Calculated properties

When the reaction [C6H5N]H* + Hf(NMe2)4 → [C6H5N]Hf(NMe2)3* + HNMe2 (Hf(NMe2)4 = tetrakis(dimethylamido)hafnium) at a full inhibitor layer of aniline (bound by aniline → C6H6N* + H*; 4.5 per nm²), less one molecule per cell, on bare C54-phase TiSi$_2$(001) (lateral cell area 1.57 nm², under 10 Pa of gas) is calculated with transition-state theory on optB88-vdW//r2SCAN+rVV10 (remark: not checked against measurements; other bonds change too; the slab has a lower form; with estimated vibrations), the log10 of the net rate per site in s⁻¹ at 150 °C, for this reaction in the absence of competing ones is -16.5, the log10 of the net rate per site in s⁻¹ at 250 °C, for this reaction in the absence of competing ones is -14.8 and the log10 of the net rate per site in s⁻¹ at 350 °C, for this reaction in the absence of competing ones is -13.5.
We ran transition-state theory on r2SCAN+rVV10 on the reaction O-H* + HfCpCl3 → O-HfCl3* + CpH (HfCpCl3 = trichloro(cyclopentadienyl)hafnium) on amorphous Al2O3 with 7.2 OH per nm² (1.11 nm² cell, gas at 10 Pa) (remark: this method missed its lab check on sticking probabilities; a higher saddle may lie on the way; includes a surface proton's move; one patch of a glass that a learned potential made; other bonds change too; the slab has a lower form; with estimated vibrations) and found that its log10 of the net rate per site in s⁻¹ at 150 °C, for this reaction in the absence of competing ones is -0.1, its log10 of the net rate per site in s⁻¹ at 250 °C, for this reaction in the absence of competing ones is 2.1, its log10 of the net rate per site in s⁻¹ at 350 °C, for this reaction in the absence of competing ones is 2.8 and its log10 of the net rate per site in s⁻¹ at 450 °C, for this reaction in the absence of competing ones is 2.0.
When the reaction O-H* + MoO2Cl2 → O-MoO2Cl* + HCl at a full inhibitor layer of ethanol (bound by EtOH + OH* → C2H5O* + H2O; 3.4 per nm²), less one molecule per cell, on a-SiO$_2$ with a surface OH coverage of 4.1 per nm² (lateral cell area 1.45 nm², under 10 Pa of gas) is calculated with transition-state theory on rev-vdW-DF2//r2SCAN+rVV10 (remark: not checked against measurements; one patch of a glass that a learned potential made; the slab has a lower form; with estimated vibrations), the log10 of the net rate per site in s⁻¹ at 250 °C, for this reaction in the absence of competing ones is -1.2, the log10 of the net rate per site in s⁻¹ at 400 °C, for this reaction in the absence of competing ones is -1.0 and the log10 of the net rate per site in s⁻¹ at 550 °C, for this reaction in the absence of competing ones is -0.9.
When the reaction N-H* + MoO2Cl2 → N-MoO2Cl* + HCl at a full inhibitor layer of benzotriazole (bound by benzotriazole + NH2* → C6H4N3* + NH3; 3.4 per nm²) on amorphous Si$_3$N$_4$ with 4.3 NH$_2$ and 4.3 NH per 100 Å² of surface (lateral cell area 1.16 nm², under 10 Pa of gas) is calculated with transition-state theory on ωB97M-V//r2SCAN+rVV10 (remark: not checked against measurements; a higher saddle may lie on the way; an unconfirmed saddle; its edge-sharing tetrahedra may be unusually reactive; one patch of a glass that a learned potential made; other bonds change too; the by-product is still bonded; the slab has a lower form; with estimated vibrations), the log10 of the net rate per site in s⁻¹ at 250 °C, for this reaction in the absence of competing ones is -10.7, the log10 of the net rate per site in s⁻¹ at 400 °C, for this reaction in the absence of competing ones is -8.4 and the log10 of the net rate per site in s⁻¹ at 550 °C, for this reaction in the absence of competing ones is -7.0.